First-principles data

GdTe3, I substituting for Te (6-fold site) in a sheet, 1 in 24 by hybrid DFT (HSE06) → density of states within about 0.4 eV of the Fermi level 0.186 states/eV per atom, net spin moment of the cell 55.78 μB, largest spin moment on one atom 7.093 μB
Pd13B2 (space group P-1), substitutional Pt impurity at the Pd site (Pt_Pd) (site 6 of 7), 1 of 26 replaced by DFT (r2SCAN) → lattice constant a 4.900 Å, lattice constant b 6.312 Å, lattice constant c 7.583 Å, mean distance from the doped site to its nearest neighbour 2.018 Å, change in volume per atom 0.091 %